Calculated properties

Crystal  Theory  Remark  Result
cubic ZrW2(111)/hexagonal Ru(0001) interface  r2SCAN+rVV10  -  work of separation per unit area 6.01 J m-2; d_min (film–substrate) 2.65 Å; work function difference (ZrW2 minus Ru) -0.0837 eV
Im-3m Li(100) on P63/mmc NiAs(10-10), fit 2  r2SCAN+rVV10  -  work of separation per unit area 2.21 J m-2; d_min (film–substrate) 2.32 Å; work function difference (Li minus NiAs) -1.97 eV
P213 PtAl(100) on P4/mmm TiAl(101)  r2SCAN+rVV10  -  work of separation per unit area 3.42 J m-2; d_min (film–substrate) 2.49 Å; work function difference (PtAl minus TiAl) 0.186 eV
cubic YSb(100)/tetragonal AgGaSe2(101) interface  r2SCAN+rVV10  this method failed a lab check: work of separation  work of separation per unit area 0.689 J m-2
Fm-3m ZrO2(111) on P63/mmc BN(0001)  r2SCAN+rVV10  -  work of separation per unit area 0.452 J m-2; d_min (film–substrate) 1.51 Å; interface dipole Δ -0.422 eV
cubic Li2S(110)/orthorhombic CsPbBr3(010) interface  r2SCAN+rVV10  -  work of separation per unit area 0.603 J m-2; d_min (film–substrate) 2.48 Å; interface dipole Δ -0.513 eV
trigonal BaMg2Bi2(0001)/rhombohedral Ga2O3(0001) interface  r2SCAN+rVV10  -  work of separation per unit area 2.26 J m-2; d_min (film–substrate) 2.15 Å; interface dipole Δ 0.158 eV
cubic FeNi3(100)/tetragonal W5Si3(100) interface  r2SCAN+rVV10  -  work of separation per unit area 3.68 J m-2; d_min (film–substrate) 2.39 Å; work function difference (FeNi3 minus W5Si3) 0.468 eV
rhombohedral Ba2NF(10-14)/tetragonal InGaAs2(100) [zincblende (110)] interface  r2SCAN+rVV10  -  work of separation per unit area 0.833 J m-2; d_min (film–substrate) 2.17 Å; interface dipole Δ -2.57 eV
P21/m TiS3(001) on Pn-3m Cu2O(110)  r2SCAN+rVV10  -  work of separation per unit area 0.748 J m-2; d_min (film–substrate) 2.14 Å; interface dipole Δ 0.459 eV
orthorhombic SrRuO3(100)/hexagonal Mg(0001) interface  r2SCAN+rVV10  -  work of separation per unit area 2.48 J m-2; d_min (film–substrate) 1.97 Å; work function difference (SrRuO3 minus Mg) 1.12 eV
orthorhombic NiSb2(010)/cubic Na3OCl(100) interface, coincidence cell 4  r2SCAN+rVV10  this method failed a lab check: work of separation  work of separation per unit area 0.772 J m-2
Na(110) in contact with baddeleyite-type HfO2(111)  r2SCAN+rVV10  this method failed a lab check: a work of adhesion's change between two substrates  interface separation energy 0.640 J m-2; adhesion energy Wad (capped at twice the metal's surface energy) 0.526 J m-2; Young contact angle θY 0 °
hexagonal Cr2AlC(0001)/orthorhombic Ir3Si4(100) interface  r2SCAN+rVV10  -  work of separation per unit area 4.29 J m-2; d_min (film–substrate) 2.21 Å; work function difference (Cr2AlC minus Ir3Si4) -0.170 eV
tetragonal MgGeAs2(100)/cubic Si(110) interface, coincidence cell 3  r2SCAN+rVV10  -  work of separation per unit area 1.77 J m-2; d_min (film–substrate) 2.33 Å; interface dipole Δ -1.04 eV
cubic AlAs(110)/cubic MgSe(100) interface, coincidence cell 2  r2SCAN+rVV10  -  work of separation per unit area 0.325 J m-2; d_min (film–substrate) 2.59 Å; interface dipole Δ 1.22 eV
hexagonal TaB2(10-11)/orthorhombic GeS(100) interface  r2SCAN+rVV10  this method failed a lab check: work of separation  work of separation per unit area 0.884 J m-2
cubic Al(111)/trigonal BaMg2Sb2(0001) interface  r2SCAN+rVV10  this method failed a lab check: work of separation  work of separation per unit area 0.878 J m-2
Im-3m Na(110) on Pm-3m YbIn(110)  r2SCAN+rVV10  -  work of separation per unit area 0.868 J m-2; d_min (film–substrate) 3.23 Å; work function difference (Na minus YbIn) -0.845 eV
Pm-3m CsHgF3(100) on Pm-3m SrTiO3(100), fit 3  r2SCAN+rVV10  -  work of separation per unit area 1.20 J m-2; d_min (film–substrate) 1.98 Å; interface dipole Δ -0.866 eV
hexagonal La(0001)/orthorhombic Ni2Ge(001) interface  r2SCAN+rVV10  -  work of separation per unit area 3.52 J m-2; d_min (film–substrate) 2.57 Å; work function difference (La minus Ni2Ge) -1.56 eV
rhombohedral NaNO3(10-14)/hexagonal GaN(10-10) interface, coincidence cell 2  r2SCAN+rVV10  -  work of separation per unit area 0.840 J m-2; d_min (film–substrate) 2.06 Å; interface dipole Δ -0.784 eV
cubic KZnF3(110)/cubic Si(110) interface, coincidence cell 3  r2SCAN+rVV10  -  work of separation per unit area 1.66 J m-2; d_min (film–substrate) 1.66 Å; interface dipole Δ 0.222 eV
cubic Al(110)/rhombohedral TlSbTe2(10-14) interface  r2SCAN+rVV10  this method failed a lab check: work of separation  work of separation per unit area 0.840 J m-2